First-principles data

Crystal  Symmetry  Case  Functional  Remark  Result
MgFeCr4O8  Imm2  -  r2SCAN  -  density of electronic states g(E) within roughly 0.4 eV on either side of the Fermi level 0.069 states/eV per atom; spin polarization around the Fermi energy -99.29 %; maximum atom-resolved spin moment 3.365 Bohr magnetons
Hf2Ti5N7  R-3m  Pb atom occupying a Ti lattice site (Pb_Ti) (site 3 of 3), 20% Pb doping  TM  -  density of electronic states g(E) within roughly 0.4 eV on either side of the Fermi level 0.293 states/eV per atom
CaNb6Sn6  P6/mmm  -  HSE06  -  density of electronic states g(E) within roughly 0.4 eV on either side of the Fermi level 0.354 states/eV per atom
Pd3Te2  Cmcm  Pt atom occupying a Pd lattice site (Pt_Pd) (9-fold site), 16.7% Pt doping  AM05  -  density of electronic states g(E) within roughly 0.4 eV on either side of the Fermi level 0.529 states/eV per atom
Sc4Cu2GaAl  R-3m  -  BEEF-vdW  -  density of electronic states g(E) within roughly 0.4 eV on either side of the Fermi level 0.767 states/eV per atom
Y2AuP2O  C2/m  -  HSE06  doubtful: the average over energy may be far from the value at the Fermi level itself, and can even change the other way  density of electronic states g(E) within roughly 0.4 eV on either side of the Fermi level 0.043 states/eV per atom
WTi3O8  Immm  -  LDA  -  density of electronic states g(E) within roughly 0.4 eV on either side of the Fermi level 0.543 states/eV per atom; maximum atom-resolved spin moment 0.000 Bohr magnetons
Ba8RhPtAg2  P2/m  neutral Ba vacancy (next to 2 Ag and 1 Rh), 24-atom cell  PBEsol  -  density of electronic states g(E) within roughly 0.4 eV on either side of the Fermi level 0.691 states/eV per atom
Ta2NbMo2S10  P1  Sb atom occupying a S lattice site (Sb_S) (site 5 of 10), 1/20 substitution  HSE06+D3(BJ)  -  density of electronic states g(E) within roughly 0.4 eV on either side of the Fermi level 0.266 states/eV per atom
ordered In1.5Ga1.5S4  Imm2  neutral S vacancy (V_S) (site 2 of 4), cell size N_atoms = 28  r²SCAN+SOC  -  density of electronic states g(E) within roughly 0.4 eV on either side of the Fermi level 0.191 states/eV per atom
Mg8Au3Bi2  Cmmm  neutral Au vacancy (12-fold site), 26-atom cell  HSE06  doubtful  density of electronic states g(E) within roughly 0.4 eV on either side of the Fermi level 0.261 states/eV per atom
LaV2Si2C  P4/mmm  Pb atom occupying a Si lattice site (Pb_Si), 1/8 substitution  r2SCAN  -  density of electronic states g(E) within roughly 0.4 eV on either side of the Fermi level 0.626 states/eV per atom